Calculated properties

Cu_Al at the metastable Σ5 (310)[001] STGB in θ-CuAl₂ (one antisite atom per 0.91 nm²) was studied in RPBE (remark: not checked against measurements), where its min E_seg vs. substitutional solute in bulk CuAl₂ (E_seg < 0: segregation favored) equals -0.65 eV.